First-principles data

Within rev-vdW-DF2, H loss from adsorbed SiH2I2 to give SiHI2* and H* on the Co/Si termination of CoSi(100) after preadsorption of 3.4 CO/nm² (slab area 1.17 × 10⁻¹⁴ cm² per cell) is found to have a Si-H bond length in the transition state (breaking bond) of 2.60 angstrom, a magnitude of the imaginary frequency at the transition state in the rigid-slab approximation of 415 cm⁻¹, a Q_ads^TS (Bader, net) of -0.19 e and a zero-point vibrational energy correction to the forward reaction barrier of -0.06 eV.

Within rev-vdW-DF2, the reaction SiH2Cl2* → SiHCl2* + H* on Si-terminated TaSi2(10-12) precovered with 6.5 I per nm² (1.53 nm² cell) (remark: the barrier may be too high, as the path starts above the reactants' lowest state; the layer rearranges into a higher form than its reference, and a lower one may exist; the search may have missed a lower arrangement of the layer) is found to have a Si-H bond length in the transition state (breaking bond) of 1.79 angstrom, a magnitude of the imaginary frequency at the transition state in the rigid-slab approximation of 638 cm⁻¹, a Q_ads^TS (Bader, net) of -0.38 e and a zero-point vibrational energy correction to the forward reaction barrier of -0.12 eV.

the reaction SiH3CH2CHCH2* → SiH2CH2CHCH2* + H* on Ni/Si-terminated NiSi(010) (axes b < a < c) was studied in rev-vdW-DF2, where its Si-H bond length in the transition state (breaking bond) equals 2.32 angstrom, its magnitude of the imaginary frequency at the transition state in the rigid-slab approximation equals 430 cm⁻¹, its Q_ads^TS (Bader, net) equals -1.18 e and its zero-point vibrational energy correction to the forward reaction barrier equals -0.05 eV.

Within rev-vdW-DF2, the bond-breaking step that turns adsorbed SiH2N(CH3)2 into adsorbed SiHN(CH3)2 plus hydrogen adatom on Si/Ti-terminated Ti5Si3(0001) (remark: the program warned about an electronic state) is found to have a Si-H bond length in the transition state (breaking bond) of 2.01 angstrom, a magnitude of the imaginary frequency at the transition state in the rigid-slab approximation of 531 cm⁻¹, a Q_ads^TS (Bader, net) of -1.05 e and a zero-point vibrational energy correction to the forward reaction barrier of -0.03 eV.

the reaction SiH4* + F* → SiH3* + HF* on Si-terminated C54-TiSi2(111) precovered with 15.4 F per nm² (1.36 nm² cell) was studied in rev-vdW-DF2 (remark: the layer has a lower arrangement that the search missed; the surface itself rearranges; the layer rearranges into a lower form than its reference; may include a further rebuilding of the surface; a lower path may have been missed), where its Si-H bond length in the transition state (breaking bond) equals 1.89 angstrom, its dTS(H-F), forming bond equals 1.18 angstrom, its magnitude of the imaginary frequency at the transition state in the rigid-slab approximation equals 767 cm⁻¹ and its Q_ads^TS (Bader, net) equals -0.17 e.

Within rev-vdW-DF2, the surface reaction SiH3N(CH3)2* → SiH2N(CH3)2* + H* on silicon-terminated CoSi2(111) precovered with 1.3 iPr-amd/nm² (1.49 nm² cell, iPr-amd: N,N'-diisopropylacetamidinate) is found to have a Si-H bond length in the transition state (breaking bond) of 1.55 angstrom, a magnitude of the imaginary frequency at the transition state in the rigid-slab approximation of 245 cm⁻¹, a Q_ads^TS (Bader, net) of -0.36 e and a zero-point vibrational energy correction to the forward reaction barrier of -0.06 eV.

SiH2Cl2(a) → SiHCl2(a) + H(a) on Si-terminated Mo3Si(110) predosed to a coverage of 7.4 Br atoms/nm² (slab area 1.35 × 10⁻¹⁴ cm² per cell) was studied in rev-vdW-DF2 (remark: the saddle has no imaginary mode on a rigid slab; the layer rearranges into a higher form than its reference, and a lower one may exist), where its Si-H bond length in the transition state (breaking bond) equals 1.95 angstrom, its Q_ads^TS (Bader, net) equals -0.43 e and its zero-point vibrational energy correction to the forward reaction barrier equals -0.07 eV.

the Si2H6* → SiH3SiH2* + H* step on Si-terminated t-MoSi2(112) at a (CH3)3CN precoverage of 2.4 nm⁻² (slab area 1.65 × 10⁻¹⁴ cm² per cell) was studied in rev-vdW-DF2, where its Si-H bond length in the transition state (breaking bond) equals 1.72 angstrom, its magnitude of the imaginary frequency at the transition state in the rigid-slab approximation equals 229 cm⁻¹, its Q_ads^TS (Bader, net) equals -0.36 e and its zero-point vibrational energy correction to the forward reaction barrier equals -0.08 eV.

SiH4(a) → SiH3(a) + H(a) on Si-terminated NiSi2(111) predosed to a coverage of 13.0 Ni atoms/nm² (slab area 1.15 × 10⁻¹⁴ cm² per cell) was studied in rev-vdW-DF2, where its Si-H bond length in the transition state (breaking bond) equals 2.63 angstrom, its magnitude of the imaginary frequency at the transition state in the rigid-slab approximation equals 235 cm⁻¹, its Q_ads^TS (Bader, net) equals -0.02 e and its zero-point vibrational energy correction to the forward reaction barrier equals -0.04 eV.

Within rev-vdW-DF2, the elementary step SiH3N(CH3)2* → SiH2N(CH3)2* + H* on δ-phase Ni2Si(100) in the b < a < c axis setting (Ni termination) with Si pre-adsorbed at 13.4 per nm² (slab area 1.05 × 10⁻¹⁴ cm² per cell) (remark: the surface itself rearranges) is found to have a Si-H bond length in the transition state (breaking bond) of 1.65 angstrom, a magnitude of the imaginary frequency at the transition state in the rigid-slab approximation of 357 cm⁻¹, a Q_ads^TS (Bader, net) of -0.33 e and a zero-point vibrational energy correction to the forward reaction barrier of -0.09 eV.

the surface step Si2H6* + F* → SiH3SiH2* + HF* on the Si-terminated (112) surface of tetragonal WSi2 with 14.5 pre-adsorbed F per nm² (slab area 1.24 × 10⁻¹⁴ cm² per cell) was studied in rev-vdW-DF2 (remark: the layer has a lower arrangement that the search missed; the surface itself rearranges; the layer rearranges into a higher form than its reference, and a lower one may exist; may include a further rebuilding of the surface), where its Si-H bond length in the transition state (breaking bond) equals 1.86 angstrom, its dTS(H-F), forming bond equals 1.17 angstrom, its magnitude of the imaginary frequency at the transition state in the rigid-slab approximation equals 880 cm⁻¹, its Q_ads^TS (Bader, net) equals -0.16 e and its zero-point vibrational energy correction to the forward reaction barrier equals -0.09 eV.